{"compound": "surface step RhCl(PF3)2* + Zn* → Rh(PF3)2* + ZnCl* on an Rh(111) slab carrying 15.9 preadsorbed Zn atoms per nm²", "system": "supercell area of 1.57 nm²", "method": "optB88-vdW//rev-vdW-DF2", "remark": "the same calculation in rev-vdW-DF2 missed its lab check on clean surfaces' barriers; it may split as it lands; the barrier may be too low, as DFT didn't follow the whole path; no saddle, as the path falls straight to the products; the top lies below the separated reactants or products", "Ea along the proposed path (from separately adsorbed reactants) [eV]": -0.15}
{"compound": "the reaction ScI3* + Si* → ScI2* + SiI* on Sc/Si-terminated ScSi(010) (axes c < a < b)", "method": "RPBE//rev-vdW-DF2", "remark": "no saddle, and the path may rise further", "Ea along the proposed path (from separately adsorbed reactants) [eV]": 1.82}
{"compound": "surface reaction NiHCl* + H* → NiCl* + H2* on the Al-terminated NiAl(100) surface", "method": "RPBE//rev-vdW-DF2", "remark": "no saddle was found on the path; the top lies below the separated reactants or products", "Ea along the proposed path (from separately adsorbed reactants) [eV]": 0.98}